the first transition state in the aqueous cleavage of the Ge-Ge bond of GeH(GeH3)2-GeH3 (a cluster model of germanium) by acid hydrolysis with H3O⁺ (3 further explicit waters, etchant at 1 mol/L, dissociative path; at this point: Ge-Ge breaks and H transfer) was studied in ωB97M-V/SMD//B3LYP-D4, where its WBI of the Ge–Ge bond to the leaving group equals 0.48, its IAO charge on the central Ge atom equals 0.18 e and its IAO atomic charge on the departing Ge atom equals 0.45 e.
Sc on Si's site in 3C-SiC (F-43m) (net spin 0 μB at charge +1 and 1 μB at charge 0) was studied in DD-r²SCAN (remark: the spin is unsure; may be a broken-symmetry spin state), where its ΔQ (+1/0) equals 1.21 amu^½ Å and its maximum ionic displacement between the +1 and 0 charge states equals 0.17 Å.
Within DD-PBE0 on HSE06 geometries, the Fe(Ga)-C(O) associate in β-Ga2O3 (C2/m) (charge +1, spin 2, on the Ga site with 6 O at a mean 2.00 Å and the O site with 3 Ga at a mean 1.87 Å, about Cs symmetry, nucleus: O with 3 Ga at 1.83 to 2.08 Å and 1 Fe at 2.10 Å, 2.1 Å from the atom with the most spin, mean of 2 alike) (remark: may be spin-contaminated) is found to have a ¹⁷O isotropic hyperfine coupling constant of -10.2 MHz, an axial component of the ¹⁷O hyperfine tensor, (A∥ − A_iso)/2 of -2.31 MHz, an eQV_zz/h at the ¹⁷O nucleus of -2.60 MHz and a spin density integrated over the atom's Voronoi cell of 0.043 electrons.
gaseous CoBr (name: cobalt monobromide) was studied in binary-encounter-Bethe (BEB) theory on G0W0 levels//ωB97X-D3(BJ) (remark: not checked against measurements), where its maximum total electron ionization cross section σ_max equals 8.19 Å² and its electron impact energy at maximum σ_ion equals 88 eV.
Within rev-vdW-DF2//r²SCAN+rVV10, the etch step *NbF3 + *F → NbF4(g) (the Nb is an adatom, and takes F from the terrace) on Nb(110) with 0.8 F/nm² on the terrace (1.23 nm² cell) (remark: not checked against measurements) is found to have a surface reaction energy before product desorption of -0.11 eV.
Within rev-vdW-DF2, an ordered monolayer of the carboxylic acid C8H8O2 (R-COOH → RCOO* + ½ H2, R = benzyl) on bare Ru(0001) (4.54 molecules per nm², 2 per cell) (remark: not checked against measurements) is found to have a reaction energy per molecule relative to the uncoated surface and gas-phase molecules (negative = favorable) of -1.65 eV, a grafting energy per unit area from the vapour onto the ungrafted surface (negative = favourable) of -7.5 eV/nm² and a surface work function prior to functionalisation of 5.38 eV.
hexagonal 2H-MoSe2 (P63/mmc) with Se sites 1% occupied by I (3.2×10²⁰ dopants/cm³) (bulk layered crystal, periodic array of neutral dopants, at the undoped r2SCAN+rVV10 lattice, no spin-orbit coupling) was studied in r²SCAN on r²SCAN+rVV10 geometries (remark: the same calculation in HSE06 missed its lab check), where its theoretical change in E_g on adding as many electrons to the undoped host in jellium equals -0.001 eV.
Within HSE06 on r²SCAN geometries, a Zn atom (neighbours O at 1.99, 2.00 and 2.01 Å; H at 1.60 Å; nearest metal Zn at 2.66 Å; 1.6 Å from the defect) at interstitial H (charge -1; as H on metal; nearest metals Zn at 1.6 Å, Zn at 1.9 Å, Ga at 2.5 Å, Zn at 2.6 Å and Ga at 3.0 Å) in a-InGaZnO (In:Ga:Zn = 1:1:2) (remark: such values missed their lab check; a learned potential made the glass; usually not the lowest form at this charge) is found to have an electric quadrupole interaction constant C_Q(⁶⁷Zn) of -17.0 MHz and an asymmetry parameter of the nuclear quadrupole interaction of 0.68.
The recoil ejection of S from the surface of initially adsorbate-free Cu(110) slab with S added at an areal density of 2.8 nm⁻² (kick along the outward normal to the S atom, which has 5 S-Cu bonds to the surface and is outermost, 0.72 nm² cell at 0 K) was studied in RPBE on r²SCAN geometries (remark: the same calculation in r2SCAN missed its lab check on differences between elements' cohesive energies), where its single-point removal energy of neutral S with no geometry optimization equals 4.41 eV.
Within r²SCAN+rVV10, P (isolated adatom) on HfO2 (monoclinic, bare (-111) face) (remark: this method missed its lab check on barriers) is found to have an adatom migration barrier for hopping in the most favourable direction of 1.343 eV and a surface migration energy by the hopping mechanism, second easiest direction of 1.475 eV.
the reaction Co(tmeda)Cl2* → CoCl2* + tmeda* on Co/Si-terminated CoSi(100) precovered with 20.5 Co per nm² (1.56 nm² cell, tmeda: tetramethylethylenediamine) was studied in rev-vdW-DF2 (remark: this method missed its lab check on clean surfaces' barriers; only an estimate, as no saddle converged), where its E_TS relative to the gas-phase reactant equals -3.05 eV.
Within HISS, an O vacancy near the interface of amorphous SiO2 on monolayer MoS2 (3.2 Å into the amorphous SiO2 from interface 1, total charge 0, reaction: Si-Si + H2O → Si-OH + H-Si) (remark: one path at one site in one model; an end point may not be fully relaxed; may include a change elsewhere in the stack; not checked against measurements) is found to have a barrier height for the reverse reaction of 2.64 eV.
interstitial C at the coincidence interface of C54 TiSi2(001) with N-terminated wurtzite AlN(000-1) (one solute atom per 0.79 nm², matched at 4:9 surface cells, rotated by 0.1°, AlN strained by 2.5% and 1.9%, with a the shortest axis and c the longest) was studied in GGA-PBEsol (remark: the same calculation in r2SCAN missed its lab check; an idealized interface, with no sites tried inside the AlN; the fracture surfaces are metastable; the conductor would break within itself first; includes a transfer of charge that parted faces wouldn't have), where its Rice-Wang ΔW_sep per solute, solute retained on the cleaved AlN surface (< 0 embrittling) equals -1.77 eV.
The band of the bend of OH bonded to Hf and Si (one mode per cell) at the reacting site after the step Hf-O-H* + GaMe3 → Hf-O-GaMe2* + CH4 (earlier: HfCl4 binds at O-H and loses Cl as HCl, then H2O replaces the grafted group's Cl with OH, releasing HCl (three times)) on α-cristobalite SiO2(101) surface with 4.9 single silanol groups per nm² (1.6 nm² cell) was studied in rev-vdW-DF2 (remark: not checked against measurements; the product may have lower forms), where its absolute IR intensity A per cell (E-field perpendicular to the surface) equals 9.4 km/mol.
Within CCSD(T) with measured sublimation enthalpies, the reaction NiCp2(g) + 43/2 O3(g) → Ni(s) + 10 CO2(g) + 7/2 H2(g) + 43/2 O2(g) + 3/2 H2O(g) is found to have a Δ_rH(298 K) of -80.70 eV.
one adsorbed Na atom on the bare (10-10) surface of GaN was studied in rev-vdW-DF2 (remark: the same calculation in r2SCAN+rVV10 missed its lab check on metal adatoms), where its adsorption energy relative to the free atom (negative = bound) equals -1.649 eV.